First-principles data

Within binary-encounter-Bethe (BEB) theory on G0W0 levels//ωB97X-D3(BJ), gaseous OsOF4 (name: tetrafluorooxoosmium) (remark: not checked against measurements) is found to have a total EI cross section (12 eV) of 0.0406 Å², a total EI cross section (15 eV) of 0.212 Å², a total EI cross section (20 eV) of 1.64 Å², a total EI cross section (30 eV) of 4.89 Å², a total EI cross section (50 eV) of 8.37 Å² and a total EI cross section (70 eV) of 9.83 Å².
the reaction Al(C2H5)(Cp)* → Al(Cp)* + C2H5* on Al/Rh-terminated RhAl(110) was studied in harmonic transition-state theory on optB88-vdW//rev-vdW-DF2 (remark: the same calculation in rev-vdW-DF2 missed its lab check on barriers; an adsorbate's ring lies on the surface, and has nearly left its metal), where its log10(k_1/s⁻¹), forward step, T = 200 °C equals 4.0, its log10(k_1/s⁻¹), forward step, T = 300 °C equals 5.7 and its log10(k_1/s⁻¹), forward step, T = 400 °C equals 6.9.
Within transition-state theory on HSE06-D3(BJ) on r²SCAN+rVV10 geometries, one He atom on free-standing graphene with a trivacancy (remark: not checked against measurements; assumes that the spin changes freely; rough, by a factor of ten or more; no tunnelling) is found to have a log₁₀ of the per-pore translocation rate in s⁻¹ from gas at 25 °C and 1 bar of -16.8 and a log₁₀ of the per-pore translocation rate in s⁻¹ from gas at 400 °C and 1 bar of -3.7.
Within harmonic transition-state theory on r²SCAN+rVV10//rev-vdW-DF2, the reaction PtF* → Pt* + F* on Pt(111) (remark: the same calculation in rev-vdW-DF2 missed its lab check on barriers) is found to have a log10(k_1/s⁻¹), forward step, T = 200 °C of 2.2, a log10(k_1/s⁻¹), forward step, T = 300 °C of 4.0, a log10(k_1/s⁻¹), forward step, T = 400 °C of 5.2 and a 300 °C reverse rate constant per site at unit coverages, log10(k/s⁻¹) of 11.4.